{"formula": "trigonal GaAl₂Se₃ (gallium aluminum selenide)", "sg": "P3̄1m", "case": "element: Se", "xc": "r2SCAN+rVV10", "energy of a vacancy of Se in a face [eV]": 3.57}
{"formula": "CaY2HfSe6", "sg": "Pmn21", "xc": "r2SCAN+rVV10", "energy of a vacancy of Se in a face [eV]": 2.92}